DFT results

HfO4Zr in Pc, N–Ti complex (N(O)–Ti(Hf)), polar orthorhombic phase, Hf and Zr in alternate (001) planes, charge -1, on the O site with 2 Hf at 2.12 to 2.24 Å and 2 Zr at 2.15 to 2.26 Å, atom: Hf with 6 O at 2.08 to 2.27 Å and 1 N at 2.23 Å, 2.2 Å from the defect by HSE06 ΔSCF on r2SCAN geometries (remark: such values missed their lab check, which had only other elements; the frozen core may make Hf's shifts 10 to 20% too large) => Hf 4f core-level shift (CLS) referenced to the ideal bulk crystal -0.46 eV
an O vacancy with 2 N in place of 2 O beside it near the interface of amorphous HfO2 on amorphous In2O3, 1.0 Å into the amorphous HfO2 from interface 1 by HISS (remark: one site in one model; one charge is only metastable; involves a charge at which two N have bonded as N2 or its anion; the defect moves or rebonds away from this site; a nearby site is lower; a lower state of another sort isn't counted; includes a wider rearrangement of the stack; an unsure charge correction; its depth differs with its charge; the same calculation in HSE06 missed its lab check) => thermodynamic transition level ε(+5/+4) relative to the valence band maximum of amorphous In2O3 5.04 eV
ScAl in Pm-3m, free-standing 1 nm diameter [111] nanowire, 24 atoms per repeat, as Al12Sc12, 300 K, current along the wire by RPBE on rescaled r2SCAN geometries (remark: not checked against measurements; partly reconstructed from the ideal cut; very sensitive to the Fermi level) => Sharvin conductance 1.03 G₀, ballistic electrical conductance divided by cross-section area 0.0986 ×10¹⁵ S/m², ballistic conductance per area normalized to the bulk value 0.258, σ/σ_bulk (same constant τ) 0.0358, ratio of majority-spin to total ballistic conductance 53 %
the reaction Mo(CH3C(O)CC(CH3)O)(acac)* → Mo(acac)* + CH3C(O)CC(CH3)O* on Mo(110) precovered with 11.4 O per nm², 1.75 nm² cell, acac: acetylacetonate by harmonic transition-state theory on rev-vdW-DF2 (remark: this method missed its lab check on clean surfaces' barriers; the layer rearranges into a higher form than its reference, and a lower one may exist; an adsorbed state may be short-lived; the layer has a lower arrangement that the search missed; the barrier may be too low, as DFT didn't follow the whole path) => base-10 logarithm of the forward reaction rate constant in s⁻¹ at 200 °C -0.9, base-10 logarithm of the forward reaction rate constant in s⁻¹ at 300 °C 1.5, base-10 logarithm of the forward reaction rate constant in s⁻¹ at 400 °C 3.3
Ga-Zn-O in the amorphous phase (Ga:Zn at. ratio 1:2), 9 O atoms (those within 4 Å of the defect) at interstitial H (charge -1; as H on metal; nearest metals Zn at 1.6 Å, Zn at 1.7 Å, Zn at 2.3 Å, Zn at 2.5 Å and Ga at 2.9 Å) by r²SCAN (remark: not checked against measurements; a learned potential made the glass; usually not the lowest form at this charge; without the cell's charged background, about 0.2 eV higher per unit of positive charge) => average initial-state O 1s BE shift vs. the same atoms in the defect-free cell -0.14 eV
t-Hf0.5Zr0.5O2 (101) slab in vacuum (P42/nmc, 6 cation layers), indexed on a 3.6 × 3.6 × 5.2 Å cell, Hf and Zr in alternate planes, bare, doped with 2 Sc for Hf and 1 O vacancy per 45 Å² cell, dopants in the outermost cation layer by one-shot HSE06 on r2SCAN+rVV10 orbitals and geometries (remark: not checked against measurements; the doped film is only metastable) => ΔE_sol for host + bixbyite Sc2O3 → Sc-doped host + monoclinic HfO2 -0.172 eV per Sc
gas-phase dissociative ionization e⁻ + Fe(CO)4(NMe3) → Fe(CO)3(NMe3)⁺ + CO + 2 e⁻ by PBE0-D3(BJ)//ωB97X-D3(BJ) (remark: not checked against measurements; the double hybrid and the other functionals disagree; a ground state's spin is unsure) => thermodynamic threshold energy at 0 K 7.39 eV
Cl/NH-terminated β-Si3N4(0001) (6.0 Cl/nm², 6.0 NH/nm²), etch step (*N)2(*NH)SiCl + HCl(g) → (*N)(*NH)SiCl2 + *NH (HCl breaking the Si-N back bond (to *N)), 1.50 nm² cell by HSE06-D3(BJ)//r2SCAN+rVV10 with a ωB97M-V cluster correction (remark: r2SCAN+rVV10 missed its lab check on barriers; a higher saddle may lie on the way; the saddle covers only a later part of the step; the saddle may be that of another motion) => energy barrier from the adsorbed reactants to the transition state 2.76 eV, E(TS) − E(separated reactants) 2.61 eV
(10-10) face of bare ruthenium, ordered monolayer of the phosphonic acid C12H27O3P (R-PO(OH)2 → RPO3H* + ½ H2, R = dodecyl), 4.36 molecules per nm², 1 per cell by rev-vdW-DF2 => number of gauche torsions along the tails, N_g 0 per cell, average number of bonds formed with the substrate 2 per molecule, mean bonding distance between oxygen in the molecule and ruthenium in the surface 2.08 Å
NiSi in Pnma, Cr interstitial (Cr(i)) by RPBE on r2SCAN geometries (remark: not checked against measurements; it pushes an atom of Ni off its site) => Cr defect formation energy (reference: elemental bulk Cr) 1.70 eV
gas-phase dissociative ionization e⁻ + Co(CO)(NO)(NMe3) → Co(NO)(NMe3) + CO⁺ + 2 e⁻ by PBE0-D3(BJ)//ωB97X-D3(BJ) (remark: not checked against measurements) => thermodynamic threshold energy at 0 K 15.47 eV
a-In–Ga–Zn–O with cation ratio In:Ga:Zn = 2:3:1, O atom (neighbours Ga at 1.85 Å (which has 4 O), Zn at 2.02 Å (4 O), Ga at 2.15 Å (6 O), In at 2.17 Å (5 O); 3.77 Å from the defect) at an O vacancy (charge +2; the missing O was bonded to 1 In, 2 Ga and 1 Zn; nearest metals In at 2.0 Å, Ga at 2.0 Å, Zn at 2.2 Å, Ga at 2.4 Å and Ga at 3.4 Å) by LAK on r2SCAN geometries (remark: such values missed their lab check; a learned potential made the glass; includes a lasting rearrangement of the glass) => C_Q(¹⁷O) -2.06 MHz, EFG tensor asymmetry 0.26
rutile O2Sn, substitutional Sc impurity at the Sn site (Sc(Sn)), in its lowest form at each charge by HSEsol (remark: not checked against measurements) => minimum principal component of the elastic dipole tensor, charge state -1, Fermi level at the valence band maximum (positive for expansion) 1.2 eV, median eigenvalue of P_ij for q = -1 and E_F = E_v (positive = lattice expansion) 2.7 eV, P_1 in the -1 charge state for E_F = E_v (elastic dipole principal values ordered P_1 ≥ P_2 ≥ P_3, positive for dilatation of the crystal) 5.2 eV
surface reaction Co(CH2CCH2)(CO)2_ads → Co(CH2CCH2)(CO)_ads + CO_ads over Co(0001) by optB88-vdW//rev-vdW-DF2 (remark: the same calculation in rev-vdW-DF2 missed its lab check; the saddle has no imaginary mode on a rigid slab; an earlier saddle may be higher) => energy barrier for the surface reaction from the adsorbed initial state 0.02 eV
bixbyite In2O3 in Ia-3, Al on In's site next to Si on In's site, charge +1, C1 symmetry, local vibrational mode: the 3rd highest of 8 found about its light atoms, mainly a stretch of O-Si by r²SCAN (remark: the structure may be metastable in r2SCAN; the defect has a further local mode, which wasn't calculated) => fractional contribution to the kinetic energy of the mode from one oxygen atom located 1.70 Å from the defect silicon 0.60, fraction of the mode's kinetic energy localized on the defect's Si atom 0.29, angular deviation from ⟨111⟩ of the motion of the silicon atom in the defect 17 degrees
second intermediate in the aqueous cleavage of the Si-O bond of Si(OSiH3)3-OSiH3 (a cluster model of SiO2) by HF with HCl, 3 further explicit waters, etchant at 1 mol/L, its parts already together, associative path; at this point: adduct by B3LYP-D4/C-PCM => Si(central)–O(leaving) bond length 2.016 Å, interatomic distance between Si and F in the new bond 1.690 Å, angle between the newly formed bond and the leaving-group bond 177 degrees